Computed values

formula	symmetry	system	method	remark	result
amorphous In2O3	-	O atom (neighbours In at 2.10 Å (which has 5 O), In at 2.20 Å (5 O), In at 2.22 Å (6 O), In at 2.23 Å (6 O)), quenched, defect-free, sample ID 7, 1 eV broadening applied, energy calibrant: measured ZnO peak	LAK with a full core hole on r2SCAN geometries	such values missed their lab check; a learned potential made the glass	photon energy at which the O K-edge absorption cross section first reaches 0.25 Mb 531.46 eV; E_centroid (O K-edge XAS, 528–548 eV) 538.35 eV; oxygen K-edge absorption peak energy (1st of 4 peaks) 533.2 eV; energy of the 2nd of 4 peaks in the O K-edge XANES 537.0 eV; O K-edge absorption peak energy (3rd of 4 peaks) 540.8 eV; oxygen K-edge absorption peak energy (4th of 4 peaks) 543.1 eV
gaseous W(CO)5(SMe2)	-	name: pentacarbonyl(dimethyl sulfide)tungsten	G0W0@ωB97X-D3(BJ)//ωB97X-D3(BJ)	not checked against measurements	ionization energy of occupied level 19, counted from the highest, degenerate levels grouped 17.9 eV; ionization energy of occupied level 20, counted from the highest, degenerate levels grouped 18.4 eV; ionization energy of occupied level 21, counted from the highest, degenerate levels grouped 18.9 eV; ionization energy of occupied level 22, counted from the highest, degenerate levels grouped 20.6 eV; ionization energy of occupied level 23, counted from the highest, degenerate levels grouped 23.7 eV; ionization energy of occupied level 24, counted from the highest, degenerate levels grouped 26.0 eV
AlAs	F-43m	Si on Al's site at the As core of the 90° Shockley partial, Burgers vector 1/6⟨112⟩, line along ⟨110⟩, glide plane (111), core structure: glide set, with the double-period reconstruction, one defect per 16.1 Å of line	HSE06 on r2SCAN geometries	the same calculation in r2SCAN missed its lab check in Si; only the best place tried, as it's hardly bound or is repelled; includes the potential of a charged line, which depends on the cell	defect–dislocation interaction energy at defect charge q = +1, with attraction counted as positive 0.02 eV
3R-MoS2	R3m	substitutional B on the S site, Wyckoff 3a site, 3-fold coordinated by Mo, mean neighbour distance 2.40 Å	DD-RSH-CAM + a hydrogenic model with r2SCAN's band mass	-	acceptor level (0/-) above Ev 0.08 eV; acceptor level (0/-) below Ec 1.24 eV
step 1,3-cyclohexadiene* → cyclo[CH2CHCHCHCHCH]* + H* on Ru(0001) bearing a precoverage of 2.9 PF3 per nm²	-	1.02 nm² cell, chd: 1,3-cyclohexadiene	RPBE//rev-vdW-DF2	-	activation energy (Ea) relative to the adsorbed reactant state 0.16 eV; change in apparent activation energy relative to the clean surface, both measured from the gas phase 0.58 eV
initially unpassivated 4H-SiC(11-20) with 3.7 nm⁻² adsorbed I	-	cell area 1.07 nm²	r2SCAN+rVV10	-	Q_Bader (mean) of added I bound to 1 C 0.11 e; ⟨d(I–C)⟩ for added I bonded to 1 C 2.162 Å
(0001)-oriented hexagonal La2O3 with a hydroxylated surface (OH coverage: 10.0 nm⁻²)	-	band of the O-H stretch of hydrogen-bonded OH bonded to three La (one mode per cell) at the reacting site after the step O-H* + O-HfCl3* → (O)2HfCl2* + HCl (earlier: HfCl4 binds at O-H and loses Cl as HCl), simulation cell of 1.2 nm²	rev-vdW-DF2	one of several forms of this termination; the product may have lower forms	average interatomic distance in the bonds that stretch 0.990 Å
a regular As-As bond with added H near the interface of Al2O3 on As-terminated In0.5Ga0.5As(001)	-	1.2 Å into the In0.5Ga0.5As from interface 2, the lower As-terminated (001) face of In0.5Ga0.5As against Al2O3	DFT (r2SCAN)	one site in one model; shallow levels aren't counted; the passivant doesn't stay bonded at the defect	stable charge state across the In0.5Ga0.5As band gap 1 e
amorphous Ga-Zn mixed oxide with a molar Ga-to-Zn ratio of 5:1	-	O atom (bonded to 3 Ga; 3.85 Å from the defect) at interstitial H (charge -1; as a hydroxyl; nearest metals Ga at 2.3 Å, Ga at 2.6 Å, Ga at 2.7 Å, Zn at 3.0 Å and Ga at 3.2 Å)	DFT (r2SCAN)	such values missed their lab check; a learned potential made the glass; metals trap two of the electrons; includes a lasting rearrangement of the glass	nuclear quadrupole coupling constant C_Q of ¹⁷O 5.29 MHz; electric field gradient asymmetry parameter 0.58
ligand redistribution Ti(CH3)Cl3(g) + Zn(C2H5)2(g) → Ti(C2H5)(CH3)Cl2(g) + Zn(C2H5)Cl(g)	-	-	ωB97M-V//ωB97X-D3(BJ)	not checked against measurements	ΔrH(298 K) -0.2 kJ mol⁻¹; ΔGr at 1 bar and 100 °C -4.1 kJ mol⁻¹; ΔGr at 1 bar and 200 °C -5.0 kJ mol⁻¹; ΔGr at 1 bar and 300 °C -5.9 kJ mol⁻¹; ΔGr at 1 bar and 400 °C -6.8 kJ mol⁻¹
a-Y2Si2O7	-	one triplet O2 molecule, bottleneck geometry for a single cell: centre to nearest atom of the empty glass 1.76 Å, shortest guest–glass separation O···O 2.29 Å	r2SCAN+rVV10	not checked against measurements; a learned potential made the glass; the search can miss sites where the gas takes an electron or reacts; what the saddle joins is unconfirmed; the top is approximate, as no saddle converged	gas permeation barrier, taken as the maximum insertion energy along the easiest path through the glass with respect to the free gas 1.94 eV; diffusion barrier (highest point on the lowest-barrier path through the glass, relative to the lowest-energy site) 1.97 eV; zero-point vibrational energy correction to the permeation barrier height 0.06 eV
ordered Mg0.5Zn0.5Se	P-4m2	substitutional Au on the Zn site, ordered alloy	r2SCAN+rVV10 with HSE06 band edges	this method missed its lab check on levels	zero-phonon energy for electron capture at a centre of charge 0 1.82 eV; relaxation energy for electron capture in charge state 0 0.28 eV; average phonon energy for electron capture in charge state 0 26 meV; Huang–Rhys factor (lower bound) for electron capture in the 0 charge state 10.7; classical barrier height Eb for radiationless electron capture at defect charge 0 2.07 eV; emission bandwidth at 300 K for electron capture by a center of charge 0 0.30 eV
an interstitial O2 molecule in amorphous In-Ga oxide (In:Ga = 1:5)	-	at a site beside a void where it rests at charge 0 as a triplet O2 molecule, with O bonded to In at 2.55 Å, and O bonded to no metal, Fermi level at the conduction band minimum, against O2 gas	hybrid DFT (HSE06)	a learned potential made the glass; not checked against measurements, and a related check on crystals missed; without dispersion; one site in one model	formation energy of the defect in the -1 charge state 0.34 eV; formation energy of the defect in the -2 charge state -0.40 eV
amorphous HfO2 with 6.7 F per nm²	-	surface Hf atom (bonded to 5 F and O, and to O of the adsorbate; 1.8 Å below the adsorbate-free surface's top heavy atom) beside intact adsorbed H2O2, coverage 0.84 per nm²	PBEsol ΔSCF on r2SCAN+rVV10 geometries	its lab check passed, but had no case like this; one small patch, and a learned potential made the glass; the surface is metastable, as it has a lower form; its calibration, in a metal, may not carry over; a bond of the surface opens; less sure for a transition metal in a compound	binding energy Eb of the hafnium 4f7/2 level with respect to the vacuum level of the surface without adsorbates (calibrated to one measured line) 22.89 eV
gaseous Ta(SH)2	-	name: bis(sulfanyl)tantalum	binary-encounter-Bethe (BEB) theory on G0W0 levels//ωB97X-D3(BJ)	not checked against measurements; a ground state's spin is unsure	total cross section for ionization by electron impact at 8 eV 0.188 Å²; total cross section for ionization by electron impact at 10 eV 1.05 Å²; total cross section for ionization by electron impact at 12 eV 2.44 Å²; total cross section for ionization by electron impact at 15 eV 4.95 Å²; total cross section for ionization by electron impact at 20 eV 8.55 Å²; total cross section for ionization by electron impact at 30 eV 12.6 Å²
a-InGaZnO (In:Ga:Zn = 1:4:1)	-	13 non-hydroxyl O atoms (those within 4 Å of the defect) at interstitial H (charge -1; as a hydroxyl; nearest metals Ga at 2.4 Å, Ga at 2.7 Å, In at 2.8 Å, In at 3.0 Å and Ga at 3.1 Å)	DFT (r2SCAN)	not checked against measurements; a learned potential made the glass; metals trap two of the electrons, and in HSE06 such forms are almost never as stable as charge +1; without the cell's charged background, about 0.2 eV higher per unit of positive charge	average initial-state O 1s core-level binding energy shift relative to the same atoms in the defect-free structure -0.12 eV
monolayer α-In2Se3-type In2Se2Te whose planes run Se, In, Se, In, Te from the bottom	-	relative to the fourfold-metal-below polar form and on its lattice, a polar AbBaC stacking	DFT (LDA)	not checked against measurements; rough, as the gap is nearly or fully closed; the gap closes away from the polar form, so it's sensitive to the k-mesh	relative energy with respect to the polar structure 13.15 meV per 5-atom cell
extra tin atom in porous organosilicate glass (SiCOH) with a 2:3 methyl-to-Si ratio	-	q = 0, mean over supercells	DFT (r2SCAN)	not checked against measurements; the glass is a bond-switching model	energy barrier to migrate 10 Å from the most stable site 2.11 eV
a-InGaZnO (In:Ga:Zn = 10:1:1)	-	O atom (bonded to 2 In and 1 Ga; 3.17 Å from the defect) at interstitial H (charge -1; as a hydroxyl; nearest metals In at 2.5 Å, In at 2.7 Å, In at 2.8 Å, Ga at 2.8 Å and Ga at 2.9 Å)	LAK on r2SCAN geometries	such values missed their lab check; a learned potential made the glass; it may ionize in a larger cell; metals trap two of the electrons, and in HSE06 such forms are almost never as stable as charge +1	nuclear quadrupole coupling constant C_Q of ¹⁷O -4.02 MHz
Ge self-diffusion along the Σ9 (221)[1-10] symmetric tilt grain boundary in diamond-cubic Ge	-	charge state 0	DFT (r2SCAN)	not checked against measurements	vacancy formation energy of Ge 2.90 eV; self-interstitial formation energy E_f^SIA of Ge 2.83 eV
titanium carbide (TiC)	Fm-3m	Cr interstitial defect	DFT (r2SCAN)	not checked against measurements	dissolution energy of Cr, referenced to bulk Cr 6.71 eV
bare Ir(111)	-	band of the rock of CH3 bonded to C (mixed with the bend of CH bonded to two C and Ir; 3 modes per cell) at the reacting site after the step Pt(MeCp)Me3 → Pt(MeCp)Me2* + Me*, 1.0 nm² cell	rev-vdW-DF2	such values missed their lab check in r2SCAN+rVV10; other bonds also changed, which the equation doesn't show; the product may have lower forms	intensity-weighted average harmonic wavenumber 977 cm-1
W(110) without adsorbates	-	one impact of a neutral 25 eV Ne atom, normal incidence, impact line 0.87 Å from a top W atom and 0.84 Å from another W atom 2.1 Å below the top, slab at 0 K	r2SCAN molecular dynamics	not checked against measurements; one trajectory, not a mean	residual broken-bond count in the slab 0.00
clean α-Al2O3(0001)	-	F atom (in F3S; bonded to S; F-S 1.56 Å; one of 2 alike) of reacted SF4 (split into F3S (on O) and F (on Al)), adsorption density 0.73 nm⁻²	r2SCAN ΔSCF on r2SCAN+rVV10 geometries	not checked against measurements; other products may be lower; less sure, as electrons probably drifted into a level that the hole pulls down	core-level F 1s binding-energy shift relative to F bonded to S in gaseous SF4, a mean over 4 such atoms -0.89 eV; core-hole screening (final-state) term of the F 1s shift relative to F bonded to S in gaseous SF4, a 4-atom average -1.43 eV